DFT results

With r2SCAN+rVV10, we obtain for silver incorporated on the palladium sublattice in delta-Pd₂Al₃ (1 in 18) a substitutional energy of 1.86 eV. With HSE, we obtain for nitrogen incorporated on the oxygen sublattice (next to 2 Ru) in RuWO₅ (Pmma) (1 in 20) (remark: doubtful: it includes the strain energy of another functional's geometry) a substitutional energy of 2.38 eV.